r²SCAN with spin–orbit coupling predicts that holes in Ba5Nb4O15 (space group P-3m1) (remark: The holes are so heavy that they may hop rather than move in bands, which the calculation assumes) has a maximum power factor per unit relaxation time (PF/τ) at room temperature of 16 ×10¹⁰ W/(m K² s), a maximum power factor per unit relaxation time (PF/τ) at 600 K of 23 ×10¹⁰ W/(m K² s) and a maximum power factor per unit relaxation time (PF/τ) at 900 K of 25 ×10¹⁰ W/(m K² s).
r2SCAN gives RuSbAs (space group Pmn21) (remark: signs depend on the cell's orientation) a d15 of 0.4 pC/N, a d24 of 0.5 pC/N, a d31 of -0.5 pC/N, a d32 of -0.4 pC/N and a d33 of 0.7 pC/N.
r²SCAN+rVV10 gives BaAs2P (space group C2/m) (T/K = 600) a frequency at 50% cumulative lattice thermal conductivity for 100 nm grains of 45 cm^-1 and a frequency at 90% cumulative lattice thermal conductivity for 100 nm grains of 97 cm^-1.
r²SCAN+U gives NiBa2Te4O10Cl2 (space group P-1) (T/K = 300) a κ_L,a of 1.8 W/mK, a lattice thermal conductivity along the b axis of 1.4 W/mK and a κ_L along c of 2.1 W/mK.
r2SCAN gives ScCuSrSe3 (space group Cmcm) a highest polar LO phonon frequency of 270 cm^-1.
HSE06 with spin–orbit coupling gives conduction electrons in CaB2F8 (space group C2/m) a Seebeck coefficient (1e+18 cm⁻³ doping, 300 K) of -446 uV/K, a Seebeck coefficient (1e+19 cm⁻³ doping, 300 K) of -253 uV/K, a Seebeck coefficient (1e+20 cm⁻³ doping, 300 K) of -92 uV/K and a Seebeck coefficient (1e+21 cm⁻³ doping, 300 K) of -22 uV/K.
r2SCAN predicts that Al3AgAs2Se2 (space group P-4m2) (T/K = 300) has a 50% thermal conductivity accumulation frequency of 81 cm^-1 and a 90% thermal conductivity accumulation frequency of 334 cm^-1.
r2SCAN predicts that MgZnS2 (space group I-42d) (remark: signs depend on the cell's orientation) has a d14 (SHG) of 4.55 pm/V.
r2SCAN predicts that Cd4Al6O12Te (space group I-43m) (at 600 K) has a median free path ℓ of the phonons that carry heat of 65 nm, a median v_g of heat-carrying phonons of 2.3 km/s and a τ_median of heat-conducting phonons of 20 ps.
r2SCAN gives α-AlF3 (space group R-3c) a hole Fröhlich mass of 5.5 m₀ and an electron Fröhlich mass of 0.55 m₀.
r2SCAN predicts that TiIn2MgO6 (space group R3) has a single-crystal elastic constant C11 of 305 GPa, a single-crystal elastic constant C12 of 143 GPa, a single-crystal elastic constant C13 of 95.3 GPa, a single-crystal elastic constant C33 of 230 GPa, a single-crystal elastic constant C44 of 70.6 GPa and a single-crystal elastic constant C14 of 14.5 GPa.
HSE06 with spin–orbit coupling predicts that conduction electrons in Se (space group C2221) has a maximum S²σ/τ at room temperature for abs(S) ≥ 100 μV/K of 17 ×10¹⁰ W/(m K² s).